Calculated properties

Compound	Symmetry	System	Method	Specific surface energy [J m⁻²]
hexagonal CaY2Cu3Si3	P-6m2	(0001)-oriented surface	r2SCAN	1.2